- rhombohedral Mn3WO6 in #148, neutral manganese-site vacancy (V_Mn), 40-atom cell, from the pure elements: hybrid DFT (HSE06) (remark: not the ground state; doubtful: it includes the strain energy of another functional's geometry) ΔEf 3.1 eV
- tetragonal LaPd4Ag2 in #139, neutral silver-site vacancy (V_Ag), 28-atom cell, from the pure elements: PET-OMat-S (machine-learned potential) ΔEf 1.4 eV
- monoclinic Rh8Pt3 in #12, neutral rhodium-site vacancy (V_Rh) (site 2 of 4), 33-atom cell, Rh-rich: rSCAN (remark: doubtful: it includes the strain energy of another functional's geometry) ΔEf 1.3 eV
- Cd4SnSe5 in C2/m, neutral Sn-on-Se antisite (site 1 of 3), 30-atom cell, from the pure elements: PET-OMat-S (machine-learned potential) ΔEf 1.8 eV